First-principles data

Within PBEsol, the band of the antisymmetric Si-H stretch of SiH2 bonded to I and N (one mode per cell) at the reacting site after the step N-H* + SiH2I2 → N-SiH2I* + HI on β-Si<sub>3</sub>N<sub>4</sub>(0001) surface terminated with 6.0 NH<sub>2</sub> and 6.0 NH per nm² (cell area 1.5 nm²) (remark: not checked against measurements; the product may have lower forms; rough, from few k-points) is found to have an infrared band strength per cell, summed over the two in-plane axes of 120 km/mol.

The band of the O-H stretch of OH bonded to Si (one mode per cell) at the reacting site after the step O-H* + (O)2HfCl2* → (O)3HfCl* + HCl (earlier: HfCl4 binds at O-H and loses Cl as HCl, then the grafted group loses Cl as HCl to another O-H) on a-SiO<sub>2</sub> (4.1 OH/nm²) (cell area 1.5 nm²) was studied in r2SCAN+rVV10 (remark: not checked against measurements; one small patch, and a learned potential made the glass; the product may have lower forms), where its infrared intensity per cell for polarization perpendicular to the surface equals 45 km/mol.

Within r2SCAN+rVV10, the band of the antisymmetric Ru-C stretch of CH bonded to two C and Ru (mixed with the skeletal bend at CH bonded to two C and Ru; one mode per cell) at the reacting site after the step Si-H* + RuCp2 → Si-Ru(C5H5)* + CpH on Si(100)-(2×1), with one H on each dimer atom (1.2 nm² cell) (remark: not checked against measurements; this method's intensities are noisy on Si and Ge, and weak ones by twofold or more; the product may have lower forms) is found to have an infrared intensity per cell for polarization perpendicular to the surface of 1.8 km/mol.

The band of the bend of OH bonded to two Hf (mixed with the Hf-O stretch of OH bonded to two Hf; the 4th highest in wavenumber of 5 such; one mode per cell) at the reacting site after the step O-H* + HfCl4 → O-HfCl3* + HCl on hydroxyl-terminated monoclinic HfO<sub>2</sub>(-111) with 2.3 terminal and 2.3 bridged OH per nm² (cell area 1.3 nm²) was studied in PBEsol (remark: not checked against measurements; the product may have lower forms; less sure, as it couples to atoms that were held; rough, from few k-points), where its infrared band strength per cell, summed over the two in-plane axes equals 84 km/mol.